Computed values

lithiated spinel LiTiO$_{2}$ | r²SCAN | strongest hopping in the frontier d bands: 0.447 eV | spread of the frontier d orbitals' levels: 0.11 eV | width W of the frontier d bands: 2.85 eV | dimensions in which the strong hoppings join the ions: 3
Na2NbSe3 (space group P-31m) | r²SCAN | strongest hopping in the frontier d bands: 0.213 eV | spread of the frontier d orbitals' levels: 0.04 eV | width W of the frontier d bands: 1.30 eV | dimensions in which the strong hoppings join the ions: 2